At the r²SCAN level, GeSi$_{3}$ [R3m] (remark: doubtful: the k-points may have missed a band edge, or a crossing of bands) shows a calculated largest eigenvalue gap in the neighborhood of the Fermi level of 0.794 eV and a calculated electronic gap between occupied and empty levels of 0.794 eV.
At the HSEsol level, AlBN$_{2}$ [R3m] shows a calculated largest eigenvalue gap in the neighborhood of the Fermi level of 4.111 eV and a calculated electronic gap between occupied and empty levels of 4.111 eV.
According to GGA-PBEsol, a sheet of TiBr3 has a calculated largest eigenvalue gap in the neighborhood of the Fermi level of 1.548 eV and a calculated electronic gap between occupied and empty levels of 0.000 eV.
According to r²SCAN, Zn substituting for Al (site 2 of 2) in InGaAl2O6 [Cm] (1 in 6) has a calculated largest eigenvalue gap in the neighborhood of the Fermi level of 3.191 eV and a calculated electronic gap between occupied and empty levels of 0.016 eV.
According to r²SCAN, Mg substituting for Zn (next to 3 S and 1 Se) in Zn2SSe [R3m] (1 in 14) has a calculated largest eigenvalue gap in the neighborhood of the Fermi level of 2.206 eV and a calculated electronic gap between occupied and empty levels of 2.206 eV.
At the r2SCAN+rVV10 level, $\mathrm{Ta_{Ti}}$ in TiSi$_{2}$O$_{6}$ [C222] (on 1 of 4 sublattice sites) shows a calculated largest eigenvalue gap in the neighborhood of the Fermi level of 3.131 eV and a calculated electronic gap between occupied and empty levels of 1.522 eV.
At the GGA-PBE level, rhombohedral potassium niobium oxide [R3m] shows a calculated largest eigenvalue gap in the neighborhood of the Fermi level of 2.455 eV and a calculated electronic gap between occupied and empty levels of 2.455 eV.
At the RPBE+D3 level, a neutral missing S atom (v_{S}) (site 2 of 2) in Cd3SSeTe [No. 156] (36-site supercell) shows a calculated largest eigenvalue gap in the neighborhood of the Fermi level of 0.680 eV and a calculated electronic gap between occupied and empty levels of 0.680 eV.
According to rSCAN, $\mathrm{V_{Ba}}^{0}$ in cubic BTO [Pm$\bar{3}$m] (40-atom host supercell) has a calculated largest eigenvalue gap in the neighborhood of the Fermi level of 2.307 eV and a calculated electronic gap between occupied and empty levels of 0.000 eV. Experimentally, undoped BaTiO3 (Pm-3m) has a band gap of 3.41 eV (thermal gap from high-temperature equilibrium conductivity (above 600 C), conductivity minimum vs PO2).
At the GGA-PBEsol level, $\mathrm{F_{O}}$ (next to 4 Mg) in magnesium zinc oxide (Mg$_{2}$Zn$_{3}$O$_{5}$) [I$\bar{4}$m2] (x_F = 10%) shows a calculated largest eigenvalue gap in the neighborhood of the Fermi level of 0.883 eV and a calculated electronic gap between occupied and empty levels of 0.000 eV. Experiment gives Zn0.6Mg0.4O (alloy, wurtzite, P63mc) an optical gap of 4.35 eV (film, 298 K, direct-gap plot, excitonic edge, barrier layer, optical transmittance).
At the GGA-PBEsol level, $\mathrm{O_{Cl}}$ in Cs$_{2}$ClBr [P4/mmm] (on 1 of 8 sublattice sites) shows a calculated largest eigenvalue gap in the neighborhood of the Fermi level of 2.162 eV and a calculated electronic gap between occupied and empty levels of 0.930 eV.
According to HSE06, Mn substituting for Mg (site 3 of 3) in Mg5Se2Te3 [C2/m] (1 in 15) has a calculated largest eigenvalue gap in the neighborhood of the Fermi level of 1.096 eV, a calculated electronic gap between occupied and empty levels of 1.096 eV, a net spin magnetisation per cell of 5 μ_B and a max. atomic spin moment m$_{s}$ of 4.493 μ_B.